Q: What does GGA-PBEsol give for orthorhombic Al4 Ta1 Ti1 (No. 38)?
A: The lattice parameter a is 3.970 angstrom, the cell parameter along the b axis is 3.901 angstrom, the length of lattice vector c is 12.14 angstrom, the calculated density is 5.947 g cm⁻³, the mean nearest-neighbour distance is 2.708 angstrom and the shortest interatomic distance is 2.695 angstrom.

Q: What does GGA-PBE give for Br substituting for S (next to 4 Hg) in Hg2ZnS2Se (P3m1) (12.5% Br)?
A: The lattice parameter a is 4.189 angstrom, the length of lattice vector c is 10.56 angstrom, the mean distance between the dopant and its 4 nearest neighbours is 2.992 angstrom and the volume change per atom is 3.603 %.

Q: What does GGA-PBE give for a sheet of HfSnSe2Te2?
A: The lattice parameter a is 3.866 angstrom, the cell parameter along the b axis is 6.964 angstrom, the mean nearest-neighbour distance is 2.768 angstrom, the vertical height h between the lowest and highest atoms is 3.712 angstrom and the mean bond length at the Se site for 3-fold coordination is 2.744 angstrom.

Q: What does GGA-PBEsol give for a sheet of GaTe?
A: The lattice parameter a is 4.058 angstrom and the vertical height h between the lowest and highest atoms is 4.981 angstrom.

Q: What does GGA-PBEsol give for rhombohedral SrTiO3 (STO) (No. 160)?
A: The lattice parameter a is 5.511 angstrom, the length of lattice vector c is 6.754 angstrom, the calculated density is 5.145 g cm⁻³, the mean nearest-neighbour distance is 2.073 angstrom and the mean bond length at the Sr site for 12-fold coordination is 2.756 angstrom.
As measured, SrTiO3 (perovskite, Pm-3m) has a density of 5.12 g/cm³ (from unit-cell volume).

Task: estimate the r²SCAN result for orthorhombic ordered AlP0.25Sb0.75 (No. 25).
Answer: lattice parameter a 4.240 angstrom, cell parameter along the b axis 8.507 angstrom, length of lattice vector c 5.986 angstrom, calculated density 3.877 g cm⁻³, mean nearest-neighbour distance 2.531 angstrom and mean bond length at the P site for 4-fold coordination 2.435 angstrom

Task: estimate the GGA-PBEsol result for tetragonal Ag1 Mg2 Pt1 (No. 123).
Answer: lattice parameter a 3.116 angstrom, length of lattice vector c 6.800 angstrom, calculated density 8.842 g cm⁻³, mean nearest-neighbour distance 2.748 angstrom and shortest interatomic distance 2.712 angstrom

Task: estimate the GGA-PBE result for As(P) (3-fold site) in hexagonal Mo1 Ni1 P1 (No. 189) (site fraction 1/9).
Answer: lattice parameter a 5.879 angstrom, length of lattice vector c 3.762 angstrom, mean distance between the dopant and its 3 nearest neighbours 2.307 angstrom and volume change per atom 1.172 %

Task: estimate the PBE+D3(BJ) result for trigonal Nb1 S2 Se2 W1 (No. 156).
Answer: lattice parameter a 3.287 angstrom and length of lattice vector c 12.32 angstrom

Task: estimate the PBE+D3(BJ) result for P substituting for S (site 1 of 3) in NbWS3Te (P3m1) (1 in 12).
Answer: lattice parameter a 3.257 angstrom, length of lattice vector c 12.65 angstrom, mean distance between the dopant and its 3 nearest neighbours 2.420 angstrom and volume change per atom 1.119 %

Task: estimate the GGA-PBE result for rhombohedral ordered GaP0.5Sb0.5 (No. 160).
Answer: lattice parameter a 4.149 angstrom and length of lattice vector c 40.70 angstrom

Q: What does GGA-PBE give for monoclinic Al3 As3 Ga2 P2 (No. 8)?
A: The lattice parameter a is 13.23 angstrom, the cell parameter along the b axis is 3.993 angstrom and the length of lattice vector c is 9.774 angstrom.